Simulation summary

compound; space group; method; formation enthalpy [eV atom⁻¹]
TaPd6Ag; P4/mmm; DFT (r2SCAN); -0.33